Simulation summary

Compound	System	Theory	Remark	Result
hydroxylated (-111) surface of monoclinic HfO2 with 2.3 terminal and 2.3 bridging OH groups per nm²	F atom (bonded to B, and to Hf of the surface; one of 2 alike) of intact adsorbed BF3, adsorbed at a surface density of 0.76 × 10¹⁴ per cm²	PBEsol ΔSCF on r2SCAN+rVV10 geometries	not checked against measurements	ΔEB(F 1s) relative to B-bonded F in BF3 gas -3.23 eV
amorphous Al2O3 with 7.2 OH per nm²	F atom (bonded to Al of the surface) of reacted F2 (split into 2 × F (on Al)), coverage 0.90 per nm²	PBEsol ΔSCF on r2SCAN+rVV10 geometries	not checked against measurements; one small patch, and a learned potential made the glass; the surface is metastable, as it has a lower form; other products may be lower	F 1s XPS chemical shift referenced to the F-bonded F atom of gas-phase F2 -6.49 eV
amorphous SiO2 surface at a coverage of 4.1 OH per nm²	F atom (in F4W; bonded to W; one of 4 alike) of the adsorbed product of the step O-H* + O-WF5* → (O)2WF4* + HF (earlier: WF6 binds at O-H and loses F as HF), adsorbed at a surface density of 0.69 × 10¹⁴ per cm²	PBEsol ΔSCF on r2SCAN+rVV10 geometries	not checked against measurements; one small patch, and a learned potential made the glass; the surface is metastable, as it has a lower form; the product may have lower forms	ΔEB(F 1s) relative to W-bonded F in WF6 gas -1.95 eV
bare Si(100), with buckled dimers (p(2×2))	F atom (bonded to C, and to Si of the surface) of intact adsorbed CH3F, coverage 0.85 per nm²	r2SCAN ΔSCF on r2SCAN+rVV10 geometries	not checked against measurements; less sure, as electrons probably drifted into a level that the hole pulls down	ΔEB(F 1s) relative to C-bonded F in CH3F gas -0.35 eV; screening contribution to the F 1s binding energy shift with respect to F bound to C in gaseous CH3F -3.40 eV